Simulation summary

| Formula | Space group | System | Functional | Calculated band gap [eV] | expt. |
|---|---|---|---|---|---|
| trigonal LaVN2 (10-10) | P3121 | 16.0 Å film | HSE06 | 0.00 | - |
| monoclinic CuBiO2 (010) | C2/m | 7.2 Å film | AM05 | 1.35 | - |
| tetragonal Na4SnSe4 | P-421c | - | HSE06 | 2.49 | Na4SnSe4 (tetragonal): band gap = 2.17 eV (single crystal) |
| monoclinic Ag5Al3 (100) | C2/m | 13.9 Å film | TM | 0.00 | - |
| rhombohedral ordered CdS0.5Se0.5 | R3m | - | B3LYP | 1.92 | - |
| LaYAgZn | P4mm | (110) surface, 7.7 Å film | WC | 0.00 | - |
| triclinic ordered AgIn0.5Ga0.5Se0.5Te1.5 | P1 | - | MS0 | 0.37 | - |
| triclinic ordered K0.25Na0.75HS | P1 | - | TASK | 5.57 | - |
| monoclinic SrMgCdSbBi | Cm | - | GW (G0W0@PBE) | 0.66 | - |
| tetragonal KHI2 (100) | I4/mcm | 3.9 Å film | HSE06 | 4.99 | - |
| Fe4Ni5 | - | film, in (100) orientation,, about 11 Å thick ({110} on the underlying cubic axes), with Ru for the outermost Fe | HISS | 0.00 | - |
| hexagonal ThCd2 (10-11) | P6/mmm | 15.9 Å film | HSE06 | 0.00 | - |
| rhombohedral ScZrN2 (11-20) | R-3m | 4.8 Å film | HSE06 | 0.00 | - |
| orthorhombic Co2NiAl3 | Cmmm | - | HSE06 | 0.00 | - |
| orthorhombic Ba2PdS | Imma | - | sX-LDA | 0.15 | - |
| monoclinic ordered Mg0.4Cd0.6Se0.3S0.1Te0.6 | C2 | - | HSE06 | 2.00 | - |
| MgYPdAu | - | film, in (110) orientation,, about 12 Å thick | HSE06 | 0.00 | - |
| hexagonal triiron silicide (0001) | P63/mmc | 6.1 Å film | HSEsol | 0.00 | bulk Fe3Si (Fm-3m): band gap = 0 eV (metallic, no gap) |
| tetragonal HfZrAg (110) | P4/mmm | 6.8 Å film | MS0 | 0.00 | - |
| orthorhombic CaAg2Sn (001) | Pmmn | 10.6 Å film | HISS | 0.00 | - |
| rhombohedral TiTaZnC (11-20) | R3m | 9.2 Å film | HISS+SOC | 0.00 | - |
| tetragonal TiPtAu (110) | I4mm | 11.8 Å film | PBEsol | 0.00 | - |
| orthorhombic TaMoSi | Pnma | - | vdW-DF2 | 0.00 | - |
| KNaCu2Te2 | P-3m1 | (11-20) surface, 8.8 Å film | HISS | 2.83 | - |